Computed values

double perovskite La2CoIrO6; r2SCAN+U; magnitude of the Co quadrupole coupling constant 100 MHz; highest nuclear quadrupole resonance frequency of cobalt 21.4 MHz
Cu2HfSi (space group Cmcm); r2SCAN; magnitude of the Hf quadrupole coupling constant 621 MHz; highest nuclear quadrupole resonance frequency of hafnium 125 MHz; electric field gradient Vzz at Si 3.59 ×10²¹ V/m²; silicon electric field gradient (EFG) asymmetry parameter 0.58
LaAu2Ge (space group P6_3/mmc); r2SCAN; magnitude of the Ge quadrupole coupling constant 37.7 MHz; highest nuclear quadrupole resonance frequency of germanium 6.29 MHz
La2PdPt4Ga3 (space group P-4m2); r2SCAN; magnitude of the Pd quadrupole coupling constant 24.8 MHz; highest nuclear quadrupole resonance frequency of palladium 7.44 MHz
Tb2Co2I (space group P6_3/mmc); r2SCAN; magnitude of the I quadrupole coupling constant 230 MHz; highest nuclear quadrupole resonance frequency of iodine 68.9 MHz
La2Au3ZnAl4 (space group P-4m2); r2SCAN; magnitude of the Zn quadrupole coupling constant 14.6 MHz; highest nuclear quadrupole resonance frequency of zinc 4.38 MHz
TaMnFe (space group Imma); r2SCAN; magnitude of the Mn quadrupole coupling constant 27.1 MHz; highest nuclear quadrupole resonance frequency of manganese 8.14 MHz; electric field gradient Vzz at Fe -4.25 ×10²¹ V/m²; iron electric field gradient (EFG) asymmetry parameter 0.11
Ca4BiNTe (space group Cmcm); r2SCAN+rVV10; magnitude of the N quadrupole coupling constant 0.664 MHz; highest nuclear quadrupole resonance frequency of nitrogen 0.505 MHz; electric field gradient Vzz at Te -4.16 ×10²¹ V/m²; tellurium electric field gradient (EFG) asymmetry parameter 0.35